DFT results

## MgCoIrSn [F-43m]
optB86b-vdW+SOC results
calculated bandgap energy: 0.00 eV

## C30H36Br2N2O4 [P-1], P = 1.5 GPa
HISS results
calculated smallest direct gap: 3.008 eV

## InSb4S7 [P-3m1]
r2SCAN+rVV10 results
cell volume per atom: 23.9 Å³ per atom

## Sc2Fe2CoAl [C2/m]
DFT (PBEsol) results
lattice parameter a: 8.564 Å
length of lattice vector b: 4.917 Å
c: 4.901 Å
density: 5.624 g/cc
mean nearest-neighbour distance: 2.586 Å
β angle of the conventional unit cell: 124.6 °